Computed values

* Sr/Nb co-doped tetragonal ZrO2 (P42/nmc) with 3.12% Sr and 6.25% Nb on the cation sites, no applied stress, one SQS realization with cell contents Zr29Nb2SrO64: r2SCAN+rVV10 mean Bader charge on Nb atoms 2.84 e, mean Bader charge on Zr atoms 2.70 e, mean Bader charge on Sr atoms 1.59 e, mean Bader charge on O atoms -1.34 e